PBE0 run on orthorhombic carbon tetrafluoride in #36 finished: calculated smallest direct gap = 12.49 eV
PET-OMat-S (machine-learned potential) run on 4H-silicon carbide finished: bulk modulus = 212 GPa; vs observed: bulk modulus 220 GPa (4H, 300 K, adiabatic, from measured elastic constants)
PBEsol run on rhombohedral calcium magnesium telluride Ca4MgTe5 in #166, at a pressure of 3 GPa finished: calculated smallest direct gap = 2.167 eV
PBEsol run on CaMgTi4O10 in Amm2, +0.5% uniaxial strain along [001] finished: volume = 14 Å³/atom